Calculated properties

(GaxAl1−x)2O3 (x = 0.625) (space group C2/m), configurationally random alloy
functional: HSE06
calculated band gap including spin-orbit coupling: 4.89 eV
calculated minimum direct energy gap: 5.01 eV
calculated bowing parameter b of the energy gap: 0.84 eV